Calculated properties

## solid Ti(C14H18Si2)(NEt2)2 (C14H18Si2 has SMILES C[Si]1(C)c2ccc[c-]2[Si](C)(C)c2ccc[c-]21), hypothetical molecular crystal, P21/c, primitive cell containing 4 f.u., structure prototype: the Zr analog
rev-vdW-DF2 results
remark: this method missed its lab check on differences between like compounds; the molecule's bonding changes as it leaves the crystal; this functional's sublimation energies depend on the pseudopotentials
E_sub (no ZPE or thermal corrections): 120.0 kJ/mol
enthalpy of sublimation at 298 K, estimated as the static sublimation energy minus 2RT: 115.1 kJ/mol
cohesive energy of the crystal relative to unrelaxed molecules: 154.5 kJ/mol
negative of the intramolecular strain energy in the crystal: -34.4 kJ/mol

## dissociation of adsorbed N2H4 into adsorbed NH2NH and H on Br-precovered Mo(110) (6.2 Br atoms per nm²), supercell area of 1.12 nm²
r2SCAN+rVV10//rev-vdW-DF2 results
remark: not checked against measurements
ΔE_rxn (species adsorbed separately): -1.09 eV